Computed values

1. Li2Ba2ZrS5 (C2/m), Pt substituting for Li, 1 in 6: DD-r²SCANH computed gap between filled and empty levels 1.478 eV, net spin moment of the cell 1 μB, largest spin moment on one atom 0.498 μB
2. Ti2NbVO8 (Immm), Zr substituting for Ti, 1 in 8: HSE computed gap between filled and empty levels 2.142 eV, net spin moment of the cell 8 μB, largest spin moment on one atom 1.619 μB
3. ordered Ga0.5Al1.5NP (P3m1): r²SCAN computed gap between filled and empty levels 0.000 eV
4. Ga4In2PAs5 (P3m1), Pb_In (next to 1 As and 3 P), doped with 25% lead: BEEF-vdW computed gap between filled and empty levels 0.000 eV
5. ordered InP0.25As0.5Sb0.25 (P-42m), In_P×, calculated in a cell of 32 atoms: HSE computed gap between filled and empty levels 0.000 eV
6. Ba2SrNBi (P4/mmm): HSE computed gap between filled and empty levels 0.257 eV
7. ordered In0.4Ga0.6N (I-4m2), Ga_i×, calculated in a cell of 50 atoms: HSE computed gap between filled and empty levels 0.000 eV
8. SnGe5SSe5 (Pm), P_Se (site 5 of 5), 1 of 10 replaced: HSE computed gap between filled and empty levels 0.000 eV
9. ReSTe (F-43m): optB86b-vdW computed gap between filled and empty levels 0.038 eV
10. ordered PbSnSe0.75Te1.25 (Cm): GGA-PBEsol computed gap between filled and empty levels 0.000 eV
11. alpha-vanadia, Mn_V, 1 of 8 replaced: r²SCAN+rVV10 computed gap between filled and empty levels 0.777 eV
12. Sn3Ge3Se5Te (P3m1), Bi_Sn (site 2 of 3), 1 of 9 replaced: r²SCAN computed gap between filled and empty levels 0.000 eV
13. Mn2La3Sb3O14 (R-3m), Fe_Mn (8-fold site), 1 of 4 replaced: HSE computed gap between filled and empty levels 1.215 eV, net spin moment of the cell 19 μB, largest spin moment on one atom 4.586 μB
14. delafossite silver indium oxide (R-3m), Fe_In, doped with 14.3% iron: HSE computed gap between filled and empty levels 1.707 eV, net spin moment of the cell 1.001 μB, largest spin moment on one atom 1.027 μB
15. SnGe5 (P3m1), Al substituting for Sn (site 1 of 2), 1 in 8: r²SCAN+rVV10 computed gap between filled and empty levels 0.000 eV
16. NiBa4SbO8 (Cmmm): HSE computed gap between filled and empty levels 1.592 eV, largest spin moment on one atom 1.136 μB
17. dilithium tetraborate (Li2B4O7) (I4_1cd), F_O (site 3 of 4), 1 of 28 replaced: DSH computed gap between filled and empty levels 5.048 eV, net spin moment of the cell 1 μB, largest spin moment on one atom 0.145 μB
18. VNbO5 (P4/nmm), Vac_V×, calculated in a cell of 28 atoms: PBEsol+SOC computed gap between filled and empty levels 0.000 eV
19. SnHgS (P-1), V_S×, calculated in a cell of 36 atoms: HSE computed gap between filled and empty levels 0.000 eV
20. hexagonal-diamond germanium (P6_3/mmc), Ni_Ge, 1 of 48 replaced: HSE computed gap between filled and empty levels 0.000 eV
21. chalcopyrite ZnSnAs2 (I-42d), Mo substituting for Zn, 1 in 8: HSE computed gap between filled and empty levels 0.199 eV
22. GaIn5NAs5 (P1), Ga_In× (site 5 of 5), calculated in a cell of 24 atoms: HSE computed gap between filled and empty levels 0.061 eV
23. tungstic oxide (WO3) (P-42_1m), Au_W, doped with 12.5% gold: HSE computed gap between filled and empty levels 0.000 eV
24. NiMg2Br6 (C2/m): PBE0 computed gap between filled and empty levels 4.357 eV, largest spin moment on one atom 1.657 μB